| Compound | Space group | Case | Method | Total-energy difference E − E(ordered Amm2) [meV/atom] |
|---|---|---|---|---|
| ordered Ba₀.₅Sr₀.₅ZrO₃ | I4/mmm | - | GGA-PBEsol | 3.876 |
| PbSi3C4 | Amm2 | Imm2 order | GGA-PBEsol | 0.000 |
| Ga₄NPAs₂ | P4̄2m | Imm2 order with 100% unlike pairs | PET-OMat-S (machine-learned potential) | -21.12 |